RuPtAgAl in F-43m, #216 by rVV10 (remark: doubtful: the average over energy may be far from the value at the Fermi level itself, and can even change the other way) -> density of states within about 0.2 eV of the Fermi energy 1.103 states/eV per atom
NaMg₂InSe₄ in Ama2, #40 by PBEsol -> formation energy per atom -0.95 eV per atom